Computed values

## CoRu3Pd4Si4 [I-42m, #121]
HSE06 results
remark: doubtful
cell volume per atom: 14.1 Å³/atom

## Ba4Zr3PbO12 [Im-3m, #229], +1.6% uniaxial strain along [111]
HSE06 results
cell volume per atom: 15.0 Å³/atom

## ordered GeSe0.75Te0.25 [Cmmm, #65]
LDA results
G_VRH: 50.02 GPa
Young's modulus (Voigt–Reuss–Hill average): 120.0 GPa
polycrystalline Poisson's ratio ν (Hill average): 0.199
aggregate compressional wave velocity VP: 4.654 km/s
shear sound speed (polycrystalline): 2.853 km/s
Debye temperature (elastic): 334.0 K

## B4AsBi3 [I-42m, #121]
PBEsol results
enthalpy of formation: 0.62 eV/atom

## HfPdAgAl [F-43m]
HSE06 results
remark: without LO-TO splitting
highest phonon wavenumber at q = 0 (without LO–TO splitting): 222 cm⁻¹

## LiSmS2 [R-3m, #166]
HSE06 results
maximum atom-resolved spin moment: 5.139 Bohr magnetons

## Zr2InAs [R3m, #160]
mBEEF results
enthalpy of formation: -0.75 eV/atom

## VRhSn [F-43m, #216]
SCAN results
cell volume per atom: 17.9 Å³/atom